First-principles data

In$_2$Zn$_5$S$_8$ (I$\bar{4}$m2) was studied in AM05 (remark: doubtful: it includes the strain energy of another functional's geometry), where its energy of formation equals -0.7 eV per atom. Within MACE-MPA-0 (machine-learned potential), AuNaO$_2$ (Cmcm) is found to have an energy of formation of -0.9 eV per atom. Within PET-OMat-S (machine-learned potential), Ni4Cu2InGa (I4/mmm) is found to have an energy of formation of -0.1 eV per atom. Within rev-vdW-DF2, fluorite-type SiO$_2$ is found to have an energy of formation of -1.8 eV per atom. As measured, SiO2 (alpha, P3121) has a formation enthalpy of -910.94 kJ/mol (298 K). Within PET-OMat-S (machine-learned potential), MnPtCo3Ni3 (Amm2) is found to have an energy of formation of 0.0 eV per atom. Within TM, Rh3Pt2 (R-3m) (remark: doubtful: it includes the strain energy of another functional's geometry) is found to have an energy of formation of 0.0 eV per atom. Within r2SCAN, CdCu$_2$SiO$_4$ (Ama2) is found to have an energy of formation of -1.3 eV per atom. NiPdPt$_4$ (Cmmm) was studied in MACE-MPA-0 (machine-learned potential), where its energy of formation equals 0.0 eV per atom.